Calculated properties

Ti4RhPd intermetallic (P4/mmm, no. 123) by r2SCAN meta-GGA (remark: metallic, and in good metals electrons carry most of the heat) -> Wiedemann–Franz estimate of κ_e at T = 300 K 32 W/(m K), B/G 2.29, longitudinal elastic wave velocity (v_l) 5.99 km/s, shear-wave speed c_s 3.15 km/s, average speed of sound 3.52 km/s, Debye temperature 420 K, minimum phonon thermal conductivity 1.1 W/(m K)
platinum zinc antimonide PtZnSb (F-43m, no. 216) by r2SCAN meta-GGA (remark: metallic, and in good metals electrons carry most of the heat) -> Wiedemann–Franz estimate of κ_e at T = 300 K 59 W/(m K), B/G 4.92, longitudinal elastic wave velocity (v_l) 3.81 km/s, shear-wave speed c_s 1.52 km/s, average speed of sound 1.73 km/s, Debye temperature 190 K, minimum phonon thermal conductivity 0.52 W/(m K)
palladium silicide Pd2Si (P4/nmm, no. 129) by r2SCAN meta-GGA (remark: metallic, and in good metals electrons carry most of the heat) -> Wiedemann–Franz estimate of κ_e at T = 300 K 37 W/(m K), B/G 3.02, longitudinal elastic wave velocity (v_l) 5.29 km/s, shear-wave speed c_s 2.53 km/s, average speed of sound 2.85 km/s, Debye temperature 347 K, minimum phonon thermal conductivity 0.96 W/(m K) [expt.: Pd2Si (P-62m): Debye temperature = 337 K (calorimetric, low-temperature specific heat)]
TaCo2B4 (Immm) by r2SCAN meta-GGA (remark: metallic, and in good metals electrons carry most of the heat) -> Wiedemann–Franz estimate of κ_e at T = 300 K 89 W/(m K), B/G 1.47, longitudinal elastic wave velocity (v_l) 7.84 km/s, shear-wave speed c_s 4.68 km/s, average speed of sound 5.18 km/s, Debye temperature 761 K, minimum phonon thermal conductivity 2.3 W/(m K)